{"compound": "trigonal AgV2AsO8", "space_group": "#164", "method": "r2SCAN meta-GGA", "energy offset between the first and second valence bands [eV]": 0.00}
{"compound": "NaScGe2O6 pyroxene", "method": "r2SCAN meta-GGA", "energy offset between the first and second valence bands [eV]": 0.01}